First-principles data

## fcc Al(110) deposited on tetragonal InGaP2(112) [zincblende (110)]
r2SCAN+rVV10 results
remark: this method failed a lab check: work of separation
work of separation: 1.22 J/m²

## F-43m GaAs(110) on I-43m Li3NbO4(110)
r2SCAN+rVV10 results
work of separation: 0.58 J/m²
shortest distance across: 1.99 Å
interface dipole: 1.27 eV

## Si0.5Ge0.5/Si(110) heterojunction with Sn on an interfacial Ge or Si site, sheet concentration of 1.19×10¹⁴ atoms/cm²
r2SCAN results
remark: the alloy is an ordered stand-in
energy relative to the main interface site (in place of Si, in the interior of Si): 0.01 eV
energy relative to the main interface site (in place of Si, in the fifth atomic layer of Si): 0.01 eV
energy relative to the main interface site (in place of Si, in the third atomic layer of Si): 0.00 eV
energy relative to the main interface site (in place of Si, in the second atomic layer of Si): 0.01 eV
energy relative to the main interface site (in place of Si, in the first atomic layer of Si): 0.00 eV
energy relative to the main interface site (in place of Si, in the second atomic layer of Si0.5Ge0.5): 0.02 eV

## crystalline NiOs electrode on amorphous ZrO2, with 2 O/nm² at the interface
r2SCAN results
remark: a learned potential made the glass; this method failed its lab check
effective work function: 4.719 eV

## cubic LaAlO3(110) (distorted by relaxation) deposited on orthorhombic SrRuO3(100)
r2SCAN+rVV10 results
remark: an idealized interface; this method failed its lab check
inverse interface capacitance with frozen ions: 2.3 m²/F
added equivalent oxide thickness with frozen ions: 0.8 Å

## Ag/BAs(001) interface
r2SCAN results
interface energy: 0.81 J/m²

## orthorhombic AuSn4(010) on SiO2(100) (P4_12_12)
r2SCAN+rVV10 with HSE06 band edges results
remark: this method failed a lab check: a barrier's change between two metals on one substrate
electron barrier: 3.77 eV
hole barrier: 3.78 eV

## I-42d AgInTe2(110) on I-42d AgGaTe2(110)
HSE06 results
remark: not checked against measurements
valence offset (film less substrate): 0.00 eV
conduction offset (film less substrate): -0.27 eV

## Ge in place of Si at the interface of Ti5Si3(10-11) on Si(001), 1.69×10¹⁴ per cm²
HSE06 results
remark: the contact is strongly strained; an idealized interface; the same calculation in r2SCAN failed its lab check
energy relative to the main interface site (in place of Si, in the interior of Si): 0.04 eV
energy relative to the main interface site (in place of Si, in the third atomic layer of Si): 0.00 eV
energy relative to the main interface site (in place of Si, in the second atomic layer of Si): 0.04 eV
energy relative to the main interface site (in place of Si, in the interior of Ti5Si3): 0.20 eV

## monolayer MoTe2 on TaN(110)
r2SCAN+rVV10 results
unrelaxed work of separation: 1.446 J/m²
spacing: 2.79 Å
work function of the contact: 4.404 eV
change of vacuum level on adding the sheet: -0.316 eV

## TiSi2/SiGe(110) interface
r2SCAN results
interface energy: 1.49 J/m²

## In substituting for Si at the NiSi2(001)/Si(001) interface, sheet concentration of 1.69×10¹⁴ atoms/cm²
r2SCAN results
remark: an idealized interface; this method failed its lab check
energy relative to the main interface site (in place of Si, in the interior of NiSi2): 0.21 eV